Simulation summary

Compound & Space group & System & Method & Remark & Defect formation energy [eV] \\
\hline
CaRhAl11 intermetallic & P-1 & neutral vacancy on the Al sublattice (next to 12 Al, 1 Ca and 1 Rh), 26-atom supercell, elemental reference states & HSE06 hybrid DFT & doubtful: it includes the strain energy of another functional's geometry & 0.8 \\
Ta3W2Mo intermetallic & Pm & neutral vacancy on the Mo sublattice, 36-atom supercell, elemental reference states & r2SCAN meta-GGA & - & 4.1 \\
Y3Zn2Al3 intermetallic & Cmcm & neutral vacancy on the Y sublattice (next to 5 Al, 6 Y and 4 Zn), 48-atom supercell, elemental reference states & HSE06 hybrid DFT & doubtful: it includes the strain energy of another functional's geometry & 2.7 \\
Co2NiAl intermetallic & I-4m2 & neutral Ni-on-Co antisite defect (site 2 of 2), 32-atom supercell, elemental reference states & HSE06 hybrid DFT & doubtful: it includes the strain energy of another functional's geometry & 0.0 \\
CrMn2GeS6 & R3 & neutral Cu interstitial defect, 30-atom supercell, elemental reference states & r2SCAN meta-GGA & - & 0.1 \\
CdNaSbS3 & C2/c & neutral vacancy on the S sublattice (4-fold site), 24-atom supercell, elemental reference states & AM05 & doubtful: it includes the strain energy of another functional's geometry & 1.9 \\
Ta6Nb5 intermetallic & C2/m & neutral Nb-on-Ta antisite defect (site 1 of 3), 33-atom host supercell, Ta-rich regime & r2SCAN+SOC & doubtful: it includes the strain energy of another functional's geometry & 0.0 \\
Y2Pd4GaSn3 intermetallic & P-4m2 & neutral vacancy on the Sn sublattice (5-fold site), 30-atom supercell, elemental reference states & r2SCAN meta-GGA & - & 1.8 \\
Hf3NbC4 & Cmmm & neutral C interstitial, 32-atom cell, from the pure elements & r2SCAN+SOC & doubtful: it includes the strain energy of another functional's geometry & 4.6 \\
cadmium zinc selenide (CdZn6Se7) & R3m & neutral vacancy on the Zn sublattice (site 3 of 6), 42-atom supercell, elemental reference states & MACE-MPA-0 (machine-learned potential) & - & 2.6 \\
Ge5Si7 & P2 & neutral Li interstitial defect, 48-atom host supercell, Ge-rich regime & MACE-MPA-0 (machine-learned potential) & - & 0.0 \\
PdTi8Si2Sb4 & C2 & neutral Ar interstitial defect, 30-atom supercell, elemental reference states & SevenNet-l3i5 (machine-learned potential) & - & 1.0 \\